First-principles data

| Formula | Symmetry | Case | Functional | Remark | Result |
|---|---|---|---|---|---|
| wurtzite AlN | P63mc | Ca on Al's site next to Ca on Al's site, charge 0, spin 1, about C1 symmetry, nucleus: Al with 4 N at 1.85 to 1.95 Å, 4.93 Å from the atom with the most spin | r2SCAN on HSE06 geometries | - | quadrupole coupling eQVzz/h of ²⁷Al 9.11 MHz; net spin on the atom (in its Voronoi cell) -0.002 electrons |
| one Se atom on free-standing pristine monolayer 1H-WS2 | - | - | rev-vdW-DF2 on r2SCAN+rVV10 geometries | barely checked against measurements | binding energy (at its deepest site, against the free atom, positive if bound) 1.50 eV |
| bare tetragonal SrTiO3(001), SrO-ended | - | ordered monolayer of the alcohol C18H38O (R-OH → RO* + H*, R = octadecyl, H* on a surface anion), 4.95 molecules per nm², 3 per cell | BEEF-vdW on rev-vdW-DF2 geometries | this kind of calculation missed its lab check; such changes were mostly too negative | change in work function on coating (the step in the vacuum level, with no band bending) 1.93 eV |
| α-quartz SiO2(10-10) with 7.6 vicinal silanols per 100 Å² | - | etch step (*O)3Si(OH) + H2O(g) → (*O)2Si(OH)2 + *OH (H2O breaking the Si-O back bond), in-plane cell area of 1.31 nm² | r2SCAN+rVV10 | - | length of the new Si-O bond in the product 1.63 Å; length of the new O-H bond in the product 0.97 Å |
| WS2 (6 layers) in stacking configuration AbA→BcB→CaC→AbA→CaC→BcB | - | stacking order: bottom → top, anions: uppercase | HSE06 on r2SCAN+rVV10 geometries | not checked against measurements | valence band maximum relative to the vacuum above (at Γ) -5.447 eV; share of the valence band maximum on layer 1 from the bottom 1 %; share of the valence band maximum on layer 2 from the bottom 9 %; share of the valence band maximum on layer 3 from the bottom 27 %; share of the valence band maximum on layer 4 from the bottom 39 %; share of the valence band maximum on layer 5 from the bottom 21 % |
| B1 MgO | - | Hf(Mg), charge 0, spin 1, about C2h symmetry, nucleus: O with 6 Mg at 2.10 to 2.11 Å, 3.64 Å from the atom with the most spin, mean of 4 alike | PBEsol on HSE06 geometries | another electronic state than HSE06's; not a gapped ground state in this method | isotropic ¹⁷O hyperfine coupling a -15.6 MHz; axial ¹⁷O hyperfine coupling b (A∥ = a + 2b) -0.32 MHz; quadrupole coupling eQVzz/h of ¹⁷O 0.22 MHz; net spin on the atom (in its Voronoi cell) 0.011 electrons |
| amorphous In-Zn oxide (In:Zn = 1:5) | - | Zn atom (bonded to 4 O; 3.52 Å from the defect) at an O vacancy holding one H (charge -1; as H on metal; the missing O was bonded to 2 In and 1 Zn; nearest metals In at 1.7 Å, Zn at 1.8 Å, In at 2.6 Å, Zn at 2.8 Å and In at 3.0 Å) | DFT (r2SCAN) | such values missed their lab check; a learned potential made the glass; it may ionize in a larger cell; metals trap two of the electrons, and in HSE06 such forms are almost never as stable as charge +1 | quadrupole coupling C_Q of ⁶⁷Zn 25.1 MHz; field-gradient asymmetry η 0.63 |
| amorphous In-Zn oxide (In:Zn = 2:1) | - | H atom (of a hydroxyl; nearest O at 0.983 and 1.97 Å; its O has In at 2.25 Å (which has 6 O), In at 2.29 Å (6 O), In at 2.30 Å (6 O)) at interstitial H (charge +1; as a hydroxyl; nearest metals Zn at 2.4 Å, In at 2.5 Å, In at 2.6 Å, In at 2.7 Å and Zn at 2.8 Å) | LAK on r2SCAN geometries | such values missed their lab check, which had only other elements; a learned potential made the glass | quadrupole coupling C_Q of ²H 0.241 MHz; field-gradient asymmetry η 0.09 |
| Si(100)-(2×1), with one F on each dimer atom | - | etch step (*Si)2SnF2 → the surface without it + SnF2(g) (SnF2 leaving; once the site has reacted with 1 F2; Sn in place of the reacting Si atom), 1.18 nm² cell | r2SCAN+rVV10 | this method missed its lab check on barriers; a higher saddle may lie on the way; the product is barely a minimum; the saddle covers only a later part of the step; the saddle covers only part of the step; the saddle may be that of another motion | reverse barrier (from the adsorbed products) 0.00 eV |
| rutile GeO2 | - | Hg(Ge), M_tot = 1 μ_B at q = -1, M_tot = 0 μ_B at q = -2 | hybrid DFT (HSE06) | such barriers missed their lab check, and real ones can be far lower | classical capture barrier from the configuration-coordinate curves (electron capture at charge -1) 0.04 eV; Marcus capture barrier (electron capture at charge -1) 0.05 eV; Marcus capture barrier (hole capture at charge -2) 0.58 eV |
| corundum (Al2O3) | - | O(i)-Hf(Al) complex, charge 0, spin 1/2, about C1 symmetry, nucleus: Al with 6 O at 1.84 to 2.00 Å, 1.84 Å from the atom with the most spin | DD-PBE0 on HSE06 geometries | this charge is never the stable one | quadrupole coupling eQVzz/h of ²⁷Al 4.24 MHz; net spin on the atom (in its Voronoi cell) -0.009 electrons |
| SiHCl3 adsorbed on Si-terminated TaSi2(10-12) precovered with 15.7 F per nm² | - | 1.53 nm² cell | rev-vdW-DF2 | the surface itself rearranges; the layer rearranges into a lower form than its reference; the layer has a lower arrangement that the search missed; the search may have missed a lower arrangement of the layer; may include a further rebuilding of the surface | longest Cl-Si bond length within the adsorbate 2.06 Å; Si-H bond length within the adsorbate 1.48 Å |
| interstitial H in amorphous In-Ga-Sn-Zn oxide (In:Ga:Sn:Zn = 2:1:1:2) | - | 145-atom sample no. 2 | HISS + transition-state theory with r2SCAN prefactors | a learned potential made the glass; the activation energy is too high, to judge by measurements on In-Ga-Zn oxides | log10 of the defect's diffusivity in cm²/s (charge +1, at 100 °C) -19.1; log10 of the defect's diffusivity in cm²/s (charge +1, at 200 °C) -15.3; log10 of the defect's diffusivity in cm²/s (charge +1, at 300 °C) -12.9; log10 of the defect's diffusivity in cm²/s (charge +1, at 400 °C) -11.2 |
| amorphous ternary oxide containing indium and zinc in a mole ratio of 1 to 3 | - | O atom (neighbours Zn at 1.89 Å (which has 3 O), Zn at 2.07 Å (4 O), In at 2.17 Å (6 O), In at 2.26 Å (5 O); 2.56 Å from the defect) at an O vacancy (charge +2; the missing O was bonded to 1 In and 3 Zn; nearest metals Zn at 2.2 Å, Zn at 2.2 Å, In at 2.6 Å, Zn at 2.6 Å and Zn at 3.5 Å) | LAK on r2SCAN geometries | such values missed their lab check; a learned potential made the glass | quadrupole coupling C_Q of ¹⁷O -3.07 MHz; field-gradient asymmetry η 0.53 |
| amorphous ternary oxide containing gallium and zinc in a mole ratio of 1 to 2 | - | O atom (bonded to 1 Ga and 3 Zn at 1.83 to 2.26 Å), sample 4, generated by quenching, no defect introduced | HSE06 on r2SCAN geometries | such values missed their lab check; a learned potential made the glass; the sign means little, as η is near 1 | quadrupole coupling C_Q of ¹⁷O 3.89 MHz |
| ferroelectric o-phase (Pca21) Hf0.5Zr0.5O2 (001) layer between two grounded Ti-terminated TiN (111) contacts | - | 8 cation planes thick, ordered alloy, rock-salt TiN strained to fit the film, single domain, polarization counted from cubic fluorite, with Si in place of all the outermost cations at its top interface, polarized away from the top interface | HSE06 band edges on the r2SCAN+rVV10 line-up | this method missed its lab check; an interface reacted; the film became distorted at an interface | electron barrier (interface that the polarization points away from) 1.96 eV; electron barrier (interface that the polarization points toward) 0.75 eV; hole barrier (interface that the polarization points away from) 3.81 eV; hole barrier (interface that the polarization points toward) 5.02 eV |
| amorphous In-Ga-Zn oxide (In:Ga:Zn = 2:3:1) | - | O atom (neighbours Ga at 1.86 Å (which has 4 O), In at 2.13 Å (5 O), In at 2.14 Å (6 O); 3.25 Å from the defect) at an O vacancy (charge +2; the missing O was bonded to 2 In and 1 Ga; nearest metals In at 2.1 Å, In at 2.4 Å, Ga at 2.8 Å, Ga at 3.1 Å and Zn at 3.3 Å) | HSE06 on r2SCAN geometries | such values missed their lab check; a learned potential made the glass; includes a lasting rearrangement of the glass | quadrupole coupling C_Q of ¹⁷O 5.41 MHz; field-gradient asymmetry η 0.75 |
| zinc-blende AlAs | - | Ti(Al), M_tot = 1 μ_B at q = 0, M_tot = 2 μ_B at q = -1 | DD-r2SCAN | such values missed their lab check | emission width at 0 K (electron capture at charge 0) 0.15 eV; emission width at 0 K (hole capture at charge -1) 0.15 eV |
| wurtzite GaN | No. 186 | F(i)-Mg(Ga) complex, charge -1, spin 1/2, about Cs symmetry, nucleus: F with 1 Mg at 1.85 Å, part of the defect, 2.18 Å from the atom with the most spin | hybrid DFT (HSE06) | - | net spin on the atom (in its Voronoi cell) 0.075 electrons; net s spin on the atom (in its PAW sphere) 0.003 electrons; net p spin on the atom (in its PAW sphere) 0.068 electrons |
| hexagonal Os | No. 194 | unsupported (0001) film with a thickness of 1.08 nm, made, 5 layers of atoms, upper face decorated with ordered oxygen adatoms (7.7 nm⁻²), J ∥ [11-20], T = 300 K | RPBE on rescaled r2SCAN geometries | not checked against measurements | ballistic conductance per width (Fermi level shifted by -0.2 eV) 14.4 G₀/nm; ballistic conductance per width (Fermi level shifted by -0.1 eV) 14.6 G₀/nm; ballistic conductance per width (Fermi level shifted by +0.1 eV) 15.7 G₀/nm; ballistic conductance per width (Fermi level shifted by +0.2 eV) 16.0 G₀/nm |
| a CuInP2S6-type monolayer of AgAlP2S6 | - | in a form with no polar shift, on the polar form's lattice | DFT (r2SCAN) | not checked against measurements; it has no polar well | energy relative to the polar form -0.04 meV per 10-atom cell |
| amorphous In-Ga-Zn oxide (In:Ga:Zn = 4:1:1) | - | O atom (bonded to 3 In and 1 Zn; 3.01 Å from the defect) at an O vacancy (charge 0; the missing O was bonded to 3 In; nearest metals In at 1.5 Å, In at 2.3 Å, In at 2.8 Å, In at 3.8 Å and In at 3.9 Å) | LAK on r2SCAN geometries | such values missed their lab check; a learned potential made the glass; includes a lasting rearrangement of the glass | quadrupole coupling C_Q of ¹⁷O 1.76 MHz |
| the aqueous cleavage of the Zr-N bond of Zr(OH)3-NHZr(OH)3 (a cluster model of the oxidised surface of a nitride of Zr) by HF2⁻ | - | 3 further explicit waters, etchant at 1 mol/L, a path on which the metal first binds the new group | B3LYP-D4/C-PCM | this method missed its lab check; the metal has fewer neighbors than in many solids, so may react far more easily than its film; the metal may hold too few waters; ωB97M-V's barriers on metals are below measured ones; forms with a further bridge, which can be much lower, were left out | Gibbs energy rise at 25 °C (between the two points that set ωB97M-V's barrier) 65.5 kJ/mol |
| clean Pd(111) surface | - | C atom (bonded to O and Mo, and to Pd of the surface; one of 2 alike) of intact adsorbed Mo(CO)6, coverage 0.95 × 10¹⁴ cm⁻² | r2SCAN on r2SCAN+rVV10 geometries | at best metastable, as a reacted form is lower | Bader charge of C (ground state) 0.85 e; Bader charge of C (with the core hole, counting its charge) 0.21 e; adsorbate's gain of Bader electrons with the core hole (which overstates the charge transfer) 1.01 |